{"compound": "amorphous Sb-Se-Te (30 at.% Se and 10 at.% Te, balance Sb)", "method": "r2SCAN+rVV10", "remark": "a learned potential made the glass", "density [g/cm³]": 5.789, "Young's modulus [GPa]": 27.3, "mean coordination": 2.79, "mean bond length [Å]": 2.800, "formation energy [eV/atom]": -0.0355}
{"compound": "amorphous Ge8Se71S21", "method": "r2SCAN+rVV10", "remark": "a learned potential made the glass", "density [g/cm³]": 3.769, "Young's modulus [GPa]": 12.2, "mean coordination": 2.16, "mean bond length [Å]": 2.308, "formation energy [eV/atom]": 0.0193}
{"compound": "a-(La2O3)0.538(HfO2)0.462", "method": "r²SCAN", "remark": "a learned potential made the glass", "static dielectric constant": 23.5}
{"compound": "amorphous Ge0.19Te0.81", "method": "r2SCAN+rVV10", "remark": "a learned potential made the glass", "density [g/cm³]": 5.497, "Young's modulus [GPa]": 18.5, "mean coordination": 2.52, "mean bond length [Å]": 2.728, "formation energy [eV/atom]": 0.0871}